Computed values

According to r²SCAN, SrPd (space group Cmcm, no. 63) has a cell volume per atom of 27.3 Å^3/atom. According to PET-OMAD-S (machine-learned potential), K2ZrMoO6 (space group P4/mmm) (at 6 GPa) has a cell volume per atom of 12.7 Å^3/atom. At the PBEsol level, SnSi5N8 (space group R-3m) shows a bulk modulus B of 274 GPa. At the PBEsol level, TiVSiGe (space group Pm, no. 6) (+0.8% biaxial strain in the (010) plane) shows a density of states within about 0.2 eV of the Fermi energy of 0.644 states/eV per atom, a mean Fermi velocity ⟨vF⟩ of 3.406 10⁵ m/s, an E_strain of 0.843 meV per atom and an average in-plane stress (σxx + σyy)/2 (tensile > 0) of 1.227 GPa. At the AM05 level, wurtzite MgS (space group P63mc) shows a shear modulus (VRH average) of 18.65 GPa, an aggregate Young's modulus Y (VRH) of 50.38 GPa, a C11 of 84.38 GPa, a C12 of 47.85 GPa and a C13 of 41.76 GPa. At the r²SCAN level, BaPbZr2O6 (space group Pmm2, no. 25) (+1% biaxial strain in the (001) plane) shows a longest Ba–neighbour distance in the first coordination sphere of 3.134 Å and a strain perpendicular to the (001) plane of -0.717 %. At the PBE level, Ti2PtNiSi2 (space group P2_1/m, no. 11) (remark: doubtful: it includes the strain energy of another functional's geometry) shows an enthalpy of formation of -0.91 eV per atom. According to r²SCAN, PbGe2Te3 (space group Immm, no. 71) has a length of lattice vector a of 4.338 Å, a b of 6.190 Å, a c of 13.16 Å, a mass density of 6.911 g/cm^3 and an average distance from each atom to its closest neighbor of 3.004 Å. According to PBEsol, CoCu5Sn6 (space group P-3m1) has a bulk modulus B of 107 GPa. According to MACE-MPA-0 (machine-learned potential), Ti3VGe4Si4 (space group Imm2, no. 44) has a bulk modulus B of 108 GPa. According to r2SCAN+D3(BJ), Sn2GeSiO8 (space group P2/m) (+2.25% biaxial strain in the (001) plane, other dimensions held) has an electron effective mass of 0.21 m0. At the PBEsol level, Bi2O2Se (bismuth oxyselenide) (space group I4/mmm, no. 139) (+4.5% uniaxial strain along [001], other dimensions held) shows an E_strain of 12.68 meV per atom and a σ (uniaxial, tension positive) of 5.024 GPa.